DFT results

[MACE-MPA-0 (machine-learned potential)] TaWN2 (Pc, no. 7): ΔH_f = -0.59 eV per atom
[optPBE-vdW] γ-TiAl (P4/mmm): electronic DOS in a window of about ±0.4 eV centered on the Fermi energy = 0.904 states/eV per atom
[r2SCAN] CoGe(1 0 0) surface (Pnma, no. 62), 13.4 Å thin film (remark: doubtful: the cells may be in different spin or electronic states, so their differences needn't come from the stated change): electronic DOS in a window of about ±0.2 eV centered on the Fermi energy = 0.470 states/eV per atom
[r2SCAN] Rb6Tl3AsP2 (C2, no. 5): V/N = 38.7 Å3/atom
[AM05] In2Ga2As3Sb (Pmm2, no. 25): calculated E_gap (HOMO-LUMO) = 0.026 eV
[LDA] Zr3Se4Te2, neutral Se vacancy (site 1 of 2) in a sheet, 27-atom cell, from the pure elements (remark: doubtful: it includes the strain energy of another functional's geometry): E_f = 2.82 eV
[r²SCAN+D3(BJ)-ATM] La3CuSiS7 (P63), Bi substituting for Si, 1 in 4: total spin magnetic moment of the cell = 1 Bohr magnetons, highest spin moment of any atom = 0.195 Bohr magnetons
[r2SCAN] PbAl2ZrO6(10-10) surface (P-3m1, no. 164), 11.9 Å thin film: calculated energy gap = 2.18 eV
[PBEsol] RuNiAl12 (Amm2, no. 38): electronic DOS in a window of about ±0.4 eV centered on the Fermi energy = 0.393 states/eV per atom
[BEEF-vdW] Ir2CoAl4 (R-3m, no. 166): ΔH_f = -0.74 eV per atom
[r2SCAN] SrZnGa2(0 1 0) surface (Cmcm, no. 63), 10.6 Å thin film: mean NN distance = 2.743 Å, separation of the film's two opposite outermost atomic planes = 9.410 Å, shortest interatomic contact = 2.502 Å
[r2SCAN] CuAl3 (R-3m), (11-20) surface, 7.0 Å film (remark: doubtful: the k-mesh, or the interpolation on it, may be too coarse): electronic DOS in a window of about ±0.2 eV centered on the Fermi energy = 0.320 states/eV per atom